Simulation summary

Calculations on a Ge DB backed by three Ge atoms near the Ge(001)/HfO2 interface (0.7 Å into the Ge from interface 2, the lower (001) face of Ge against HfO2, total charge 0, reaction: Ge-H + HF → Ge-F + H2) with r2SCAN+rVV10 (remark: one path at one site in one model; an end point may not be fully relaxed; not checked against measurements) yield a FS energy vs. lone neutral passivated center and HF(g) of -0.71 eV and an E(separated products) − E(separated reactants) of -0.62 eV.
Calculations on the reaction La(tfac)2* + Cl* → La vacancy + LaCl(tfac)2(g) (tfac = trifluoroacetylacetonate) at a top La atom (originally bonded to 8 Cl) on LaCl3(10-10) (1.96 nm² cell) with ωB97M-V//r2SCAN+rVV10 (remark: not checked against measurements) yield an etch product desorption energy of 4.99 eV.
With HSE06 on r2SCAN geometries, we obtain for a Zn atom (neighbours O at 1.93, 2.02, 2.04 and 2.25 Å; H at 1.82 Å; nearest metal In at 2.80 Å; 1.82 Å from the defect) at an O vacancy with one H 2.2 Å away (charge -1; as H on metal; the missing O was bonded to 1 In, 1 Ga and 2 Zn; the metals nearest to the vacant site are Ga at 1.7 Å, Zn at 1.8 Å, Zn at 2.3 Å, In at 2.4 Å and Zn at 2.9 Å) in a-InGaZnO4 cooled at a rate of 3 × 10¹² K/s (remark: such values missed their lab check; a learned potential made the glass; metals trap two of the electrons, and in HSE06 such forms are almost never as stable as charge +1) a ⁶⁷Zn quadrupole coupling constant (C_Q) of -19.5 MHz and a η (EFG) of 0.18.
With PBEsol ΔSCF on HSE06 geometries, we obtain for an O atom (bonded to 2 Si at 1.65 to 1.66 Å with an angle of 145°; 1.7 Å from the defect's centre; 0.1 Å into the Si from the Si/SiO2 interface at the channel's upper face) at a Si dangling bond (backed by two Si and one O) (charge 0; spin moment 1 μB; 0.6 Å into the Si from the Si/SiO2 interface at the channel's upper face) in a stack of Si(001)/SiO2/HfO2 stack (remark: atoms' shifts narrowly missed their lab check; one small model of the interface; includes this model's interface dipole) a ground-state part of the O 1s core-level binding-energy shift vs. the average line in defect-free a-SiO2 on the channel's upper face of 0.08 eV and a final-state contribution to the O 1s core-level shift, referenced to the mean line in the defect-free amorphous SiO2 on the channel's upper face of -1.19 eV.
With r2SCAN meta-GGA, we obtain for interstitial N paired with F sitting off-centre in the Mo vacancy in Mo (Im-3m) (supercell size: 108 sites) (remark: not checked against measurements; may include binding to the vacancy beside F; the interaction reaches far, so further shells and periodic images may matter; only an order of magnitude, with no vibrational entropy) an equilibrium log₁₀[c_pair/(c1 c2)] in dilute solution at 100 °C (c1 and c2 for unpaired atoms, all concentrations per host atom) of 25.2 and an equilibrium log₁₀[c_pair/(c1 c2)] in dilute solution at 400 °C (c1 and c2 for unpaired atoms, all concentrations per host atom) of 13.8.
With PBEsol on r2SCAN geometries, we obtain for vacancy-assisted Si migration in V2N (P-31m) (at a V lattice site with a paired V vacancy, rich limits bounded by the pure elements or by spontaneously forming vacancies, no competing compounds included) (remark: the same calculation in r2SCAN missed its lab check; diffusion in real samples may be far faster) a diffusion activation energy at the equilibrium vacancy concentration under V-rich conditions of 5.14 eV and a diffusion activation energy at the equilibrium vacancy concentration under N-rich conditions of 3.45 eV.
Calculations on dissociation of adsorbed Si2H6 into 2 SiH3* on Si-terminated NiSi2(111) precovered with 5.2 CH2CHCH2 nm⁻² (cell cross-section 1.15 nm^2) with harmonic transition-state theory on r2SCAN+rVV10//rev-vdW-DF2 (remark: the same calculation in rev-vdW-DF2 missed its lab check on clean surfaces' barriers; the surface itself rearranges; the layer has a lower arrangement that the search missed; counts from the reactant's rearranged layer; the search may have missed a lower arrangement of the layer; no saddle, and the path may rise further) yield a base-10 logarithm of the per-site reverse rate constant in s⁻¹ at 300 °C and unit coverages of -12.4.
Calculations on calcium and titanium co-doped GaN, hexagonal BN-like polymorph with planarity enforced, 16.7% and 16.7% of cation sites respectively (lattice-matched in plane to wurtzite (0001), biaxially strained by +2%, one SQS supercell (Ga32Ca8Ti8N48)) with DFT-LDA (remark: not checked against measurements) yield an a lattice parameter of 3.335 Å and a c lattice parameter of 4.692 Å.
With B3LYP-D4/C-PCM, we obtain for the first transition state in the aqueous cleavage of the B-N bond of B(NH2)2-NHB(NH2)2 (a cluster model of boron nitride) by HF with H3O⁺ (3 further explicit waters, etchant at 1 mol/L, its parts already together, associative path; at this point: B-F forms) a length of the B–N bond to the leaving group of 1.456 Å, an imaginary frequency magnitude of 223 1/cm, a forming B–F bond distance of 1.980 Å and a ∠(forming bond, bond to LG) of 101 °.
With r2SCAN + harmonic transition-state theory, we obtain for a Ga dangling bond (backed by two As and one O) near the interface of Al2O3 on cation-terminated In0.5Ga0.5As(001) (0.5 Å into the In0.5Ga0.5As from interface 2, the lower cation-terminated (001) face of In0.5Ga0.5As against Al2O3, total charge -1, reaction: Ga-H + H in a bond of the channel → bare Ga + H2) (remark: one path at one site in one model; the bonds that change differ from those named; only H's modes are counted; no tunnelling; not checked against measurements) a H/D KIE for the forward step at 125 °C of 2.5, a H/D KIE for the forward step at 400 °C of 1.8, a hydrogen/deuterium rate ratio of the back reaction at 125 °C of 4.2 and a hydrogen/deuterium rate ratio of the back reaction at 400 °C of 2.8.
With r2SCAN meta-GGA, we obtain for a Zn atom (bonded to 4 O at 1.91 to 2.09 Å) in amorphous Ga-Zn oxide (Ga:Zn = 1:1) (defect-free, quenched sample 3) (remark: such values missed their lab check; a learned potential made the glass; the sign means little, as η is near 1) a ⁶⁷Zn quadrupole coupling constant (C_Q) of 23.1 MHz and a η (EFG) of 0.97.
With r2SCAN+rVV10, we obtain for one He atom in amorphous GeSe2 (remark: not checked against measurements; a learned potential made the glass) an insertion energy at the most favorable site (from the gas phase, negative when bound, median across 5 cells) of -0.02 eV and a median solution energy over 5 cells with zero-point correction (most favourable site in each, relative to the free gas, negative if bound) of 0.00 eV.
Calculations on an In atom (bonded to 6 O; 3.39 Å from the defect) at interstitial H (charge +1; as a hydroxyl; nearest metals Ga at 2.3 Å, Ga at 2.5 Å, Ga at 2.5 Å, Ga at 2.7 Å and Ga at 3.2 Å) in non-crystalline In-Ga oxide of metal composition In:Ga = 1:5 with r2SCAN meta-GGA (remark: not checked against measurements; a learned potential made the glass; without the cell's charged background, about 0.2 eV higher per unit of positive charge; with the core hole its sign may differ) yield an initial-state chemical shift of the In 1s binding energy from its mean in the defect-free film of -0.28 eV and an initial-state In 1s core-level shift (CLS) from the same atom's binding energy in the pristine structure of 0.03 eV.
With r2SCAN+rVV10, we obtain for amorphous Si2N2O (1.7 NH2, 3.4 OH, 3.4 NH per nm²) with 6.8 HF per nm² adsorbed (1.18 nm^2 surface supercell) (remark: a rebuilt layer, which a real surface needn't reach; one patch of a glass that a learned potential made; the starting surface has a lower form) a number of back bonds broken in the simulation cell of 12.
Calculations on the reaction N-GaCl2* + NH3 → N-GaCl(NH2)* + HCl (co-reactant's ligand exchange; following N-H* + GaCl3 → N-GaCl2* + HCl; the grafted Ga is bonded to one N and one NH2 of the surface) on (10-10) face of GaN with all outermost Ga singly NH2-terminated and all outermost N singly H-terminated (slab area 0.99 nm² per cell) with RPBE//r2SCAN+rVV10 (remark: not checked against measurements) yield a binding energy of the reactant to the surface (negative if bound) of -0.06 eV, an energy of reaction ΔEr (reactants and products both separated) of 1.02 eV, an energy of reaction ΔEr at the most favourable site studied (reactants and products both separated) of 0.97 eV, a ΔE_rxn from separated reactants to products still adsorbed on the surface of 0.18 eV and an E_des of the gas-phase product of 0.84 eV.
Calculations on an unsupported (101) nanosheet comprising 8 cationic layers of t-HfO2 (P42/nmc) (hkl in the 3.6 × 3.6 × 5.2 Å cell setting, 4 H2O/45 Å² adsorbed on each face) with r2SCAN+rVV10 (remark: not checked against measurements; it may have no barrier to the lower form; only metastable) yield an average M–OH bond length for surface OH coordinated to 3 cations of 2.34 Å, an average Bader charge per surface OH group with 3 cation neighbors of -0.71 e, a mean d(M–H2O) for surface H2O bonded to 1 cation of 2.41 Å and an average Bader charge per surface H2O with 1 cation neighbor of -0.02 e.